1. orthorhombic GaTlO2 (No. 46), neutral interstitial Ar (Ar_i), 32-atom cell, from the pure elements: DFT-HSE06 (remark: doubtful: it includes the strain energy of another functional's geometry) formation energy 4.10 eV
2. orthorhombic CoFe3Mn (No. 44), (010) surface, 7.0 Å film: MEAM (force field) surface energy 2.17 J/m²
3. GaCr2C MAX phase, Mo incorporated on the Ga sublattice (Mo_Ga), 1 in 8: DFT-r2SCAN (remark: doubtful: the cells may be in different spin or electronic states, so their differences needn't come from the stated change) density of states within about 0.4 eV of the Fermi level 0.788 states/eV per atom, net spin moment of the cell 29.15 μB
4. monoclinic SnTi2Hf2S10 (No. 12): HSE06+D3(BJ) theoretical band gap 1.24 eV
5. tetragonal ScY2Ge2 (No. 127), (100) surface, 10.9 Å film: DFT-r2SCAN surface energy 1.56 J/m²
6. orthorhombic HgCd4S3Se2 (No. 44): DFT-HSE06 lattice constant a 4.242 Å, lattice constant b 21.23 Å, lattice constant c 5.993 Å, density 5.564 g/cm³, mean distance to the nearest neighbour 2.574 Å, shortest distance between two atoms 2.548 Å
7. monoclinic LaCN2F (No. 11), (110) surface, 12.6 Å film: DFT-HSE06 surface energy 0.48 J/m²
8. tetragonal InAg2MgBa (No. 119), (100) surface, 6.8 Å film: DFT (LDA) work function 3.44 eV
9. tetragonal Ga2Co2Sr (No. 139), neutral Co on the Ga site (Co_Ga), 25-atom cell: HSE03 density of states within about 0.4 eV of the Fermi level 0.378 states/eV per atom, spin polarisation near the Fermi level 3.98 %, net spin moment of the cell 17.91 μB, largest spin moment on one atom 1.924 μB
10. rhombohedral RuOsK2O6 (No. 166): DFT-PBEsol (remark: doubtful) volume 11.6 Å³ per atom
11. orthorhombic SiS2 (No. 33), (010) surface, 11.6 Å film: GAM ionization potential 6.77 eV
12. trigonal AuPt2Sr6 (No. 162), (11-20) surface, 3.7 Å film: DFT-HSE06 (remark: doubtful: it includes the strain energy of another functional's geometry) surface energy 0.60 J/m²
13. Bi2STeI2 (Pm), sheet, 2 layers: HSE06+D3 (remark: doubtful) electron affinity 4.97 eV
14. YCu2Si2, (100) film, about 8 Å thick, with Au for the outermost Cu: HISS density of states within about 0.2 eV of the Fermi level 0.311 states/eV per atom
15. BeZnS2 (Pmn21): HLE17 mean electron effective mass 0.39 electron masses
16. trigonal Zn6Au3La2 (No. 157), neutral La on the Zn site (La_Zn) (8-fold site), 33-atom cell: DFT-r2SCAN mean outward shift of the defect site's first shell of neighbours 0.321 Å, largest shift of a host atom 0.873 Å
17. monoclinic H6AlO4I (No. 15), Ga incorporated on the Al sublattice (Ga_Al), 1 in 4: DFT-r2SCAN substitution energy 3.31 eV
18. tetragonal MoTa4C4 (No. 87), (100) surface, 13.8 Å film: DFT-HSE06 theoretical band gap 0.00 eV
19. CoCr2Se4 (C2/m), (110) surface, 3.4 Å film: DFT-PBEsol (remark: doubtful) surface energy 0.62 J/m²
20. monoclinic Ag2KCs3SbAs (No. 6): DFT-PBEsol longitudinal speed of sound in a polycrystal 2.338 km/s, transverse speed of sound in a polycrystal 1.193 km/s, elastic Debye temperature 120.4 K
21. tetragonal CuTlSe (No. 129): r2SCAN+rVV10 volume 22.4 Å³ per atom
22. wurtzite GaP (No. 186), Se incorporated on the Ga sublattice (Se_Ga), 1 in 24: DFT-r2SCAN net spin moment of the cell 1 μB, largest spin moment on one atom 0.201 μB
23. trigonal Ge2As2Te5 (No. 164), Cl incorporated on the Te sublattice (Cl_Te) (next to 3 As), 5% Cl: r2SCAN+rVV10 lattice constant a 4.115 Å, lattice constant c 16.68 Å, mean distance from the doped site to its 3 nearest neighbours 2.904 Å, change in volume per atom -1.136 %
24. monoclinic WTi3GeSi7 (No. 3), neutral Ge on the Si site (Ge_Si) (site 7 of 7), 36-atom cell, from the pure elements: DFT-PBEsol formation energy 0.50 eV